DFT results

FeNaF6 (P42nm, No. 102)
functional: r2SCAN+U
magnetisation: 0.30 T

K3SbBr2F6 (C2/m, No. 12)
functional: r2SCAN
formation energy: -2.5 eV per atom

Er5Sb3 (Pnma, No. 62)
functional: r2SCAN+rVV10
mean Bader charge (Er): 1.20 e
mean Bader charge (Sb): -1.96 e

Pb3SeS2 (C2/c, No. 15)
functional: r2SCAN+rVV10
mean Bader charge (Pb): 1.02 e
mean Bader charge (Se): -0.95 e
mean Bader charge (S): -1.05 e

YLa2Te4 (Imma, No. 74)
functional: HSE06
computed band gap with spin-orbit coupling: 0.00 eV

Ir3RuCr4 (I4/mmm, No. 139)
functional: r2SCAN
formation energy: -0.1 eV per atom

GaCsO2 (Pbca, No. 61)
functional: r2SCAN shifted to the HSE06 gap
refractive index at 589 nm (along a): 1.81
refractive index at 589 nm (along b): 1.80
refractive index at 589 nm (along c): 1.81

In2Ag5 (Cccm, No. 66)
functional: r2SCAN
field gradient Vzz (In): -7.17 ×10²¹ V/m²
field gradient's asymmetry (In): 0.60
quadrupole coupling size (In): 134 MHz
highest NQR line (In): 21.6 MHz

Ni5SnTe2 (I4/mmm)
functional: r2SCAN+rVV10
net magnetic moment: 0.0 μB per atom

C16H16O2S (P-1, No. 2)
functional: r2SCAN+rVV10
electron density of states mass: 4.8 m_e
effective density of conduction states at 300 K: 2.7e+20 per cm³
distance to the next conduction band: 0.29 eV
hole mass: 19 m_e
hole density of states mass: 12 m_e
effective density of valence states at 300 K: 1.1e+21 per cm³

V2HfCaO8 (I-4m2, No. 119)
functional: r2SCAN
shear modulus: 58.9 GPa
Young's modulus: 157 GPa
Poisson ratio: 0.33
density: 4.98 g/cm³
hydrostatic bulk modulus: 150 GPa
universal anisotropy index: 2.0

PtMnNi2O8 (P2/m, No. 10)
functional: r2SCAN+U
electrons per atom (filled shells, O 2p): 4.9
band centre from the Fermi level (filled shells, O 2p): -3.69 eV